Simulation summary

Formula, Symmetry, System, Theory, Remark, Result
beta-Ga2O3, #12, "Pb_Ga, in its lowest form at each charge", DD-r2SCAN, not checked against measurements, (−/+) charge transition level above the VBM 4.21 eV; ∂(ε(+1/-1) − E_VBM)/∂P 28 meV/GPa; rate of change with pressure of EC − ET for the (+1/-1) level 16 meV/GPa
cubic AsB, #216, Li_i, HSE06 + a hydrogenic model with r2SCAN's band mass, a lower state may be missing; this method missed its lab check, (0/+) charge transition level above the VBM 1.78 eV; (0/+) charge transition level below the CBM 0.05 eV
o-HfO2, #29, "V_O, on the O site with 4 Hf neighbours at a mean 2.18 Å, net spin 0 μB at charge +2 and 1 μB at charge +1, in a metastable form at charge +1", HSE, -, (+/2+) charge transition level above the VBM 3.76 eV; (+/2+) charge transition level below the CBM 2.33 eV
an adatom of Bi on free-standing monolayer GaSe, -, -, r2SCAN+rVV10+SOC, its spin or shape changed in this method; such values missed their lab check, (+/2+) charge transition level above the VBM -0.97 eV; (+/2+) charge transition level below the CBM 3.54 eV; (+2/+1) charge transition level relative to the vacuum level -7.03 eV; (0/+) charge transition level above the VBM 0.80 eV; (0/+) charge transition level below the CBM 1.77 eV; (+1/0) charge transition level relative to the vacuum level -5.26 eV
Si2CN4, Aea2, interstitial Al, DD-RSH-CAM, a lower state may be missing; the carriers may be the host's own; a charge may not be stable; this method missed its lab check, (3−/−) charge transition level above the VBM 5.93 eV; (3−/−) charge transition level below the CBM 1.54 eV; (4−/3−) charge transition level above the VBM 6.72 eV; (4−/3−) charge transition level below the CBM 0.75 eV
ordered Hf0.5Zr0.5O2, #7, "S_O, an ordered alloy, in its lowest form at each charge", r²SCAN, its two charges lie on unlike sites or axes; one charge would lose its carrier to a band; not checked against measurements, (−/0) charge transition level above the VBM 4.49 eV; ∂(ε(0/-1) − E_VBM)/∂P 14 meV/GPa; rate of change with pressure of EC − ET for the (0/-1) level -1 meV/GPa
Al3N4Y, #8, "Si_N, an ordered alloy, on the 2a site with 4 Al neighbours at a mean 2.02 Å", HSE, a lower state may be missing; an unsure finite-size correction; the host's gap may be too narrow; not checked against measurements, (4+/5+) charge transition level above the VBM 1.41 eV; (4+/5+) charge transition level below the CBM 2.33 eV
beta-N4Si3, -, Pd_Si, r2SCAN with HSE06 band edges, less sure for a partly filled d or f shell; the host's gap may be too narrow, (0/+) charge transition level above the VBM 0.76 eV; (0/+) charge transition level below the CBM 5.00 eV; (−/0) charge transition level above the VBM 1.77 eV; (−/0) charge transition level below the CBM 4.00 eV; (2−/−) charge transition level above the VBM 2.99 eV; (2−/−) charge transition level below the CBM 2.78 eV